First-principles data

Formula & Space group & Case & Functional & Result \\
\hline
Li$_{5}$NbO$_{5}$ & P-1, No. 2 & - & hybrid DFT (HSE06) & ΔH$_{f}$ -2.35 eV per atom \\
Zn4TeSe3 & Pmn21 & - & DFT (r2SCAN) & clamped-ion permittivity ε$_{∞}$ computed with the r2SCAN functional 6.67 \\
Ca3Fe2Re2O12 & P1 & - & DFT (r2SCAN) & bulk elastic modulus 154 GPa \\
AgAlTe2 & I-42d & temperature: 300, mass of: Ag, mass: 63.5 & Boltzmann equation in r²SCAN, with Ag's mass set to 63.5 & Tr(κ$_{ph}$)/3 at room temperature from the phonon Boltzmann equation at the r2SCAN level, with one atomic species assigned a different mass 2.35 W m⁻¹ K⁻¹; maximum directional κ$_{L}$ at room temperature from the r2SCAN phonon Boltzmann transport equation with one element's mass modified 2.43 W m⁻¹ K⁻¹; κ$_{lat}$ along the lowest-conductivity axis (T = 300 K, BTE, r²SCAN, mass of one atomic species changed) 2.17 W m⁻¹ K⁻¹; κ$_{L}$,max/κ$_{L}$,min at room temperature (r²SCAN, BTE, mass of one element modified) 1.12; mean phonon thermal conductivity of the isotopically pure crystal at room temperature from the Boltzmann transport equation in r2SCAN, with the mass of one element altered 2.36 W m⁻¹ K⁻¹; mean relative phonon linewidth at room temperature (BTE, r2SCAN, one element's mass changed) 2.10 % \\